Computed values

## LaPd2Al2 (P4/nmm), +0.5% biaxial strain in the (001) plane
PET-OMAD-S (machine-learned potential) results
E_strained − E_unstrained: 0.264 meV per atom
average in-plane normal stress (+ tensile, − compressive): 0.437 GPa

## Ru2TaVO8 (Imm2), +2.4% biaxial strain in the (010) plane, other dimensions held
r²SCAN results
remark: doubtful
E_strained − E_unstrained: 22.91 meV per atom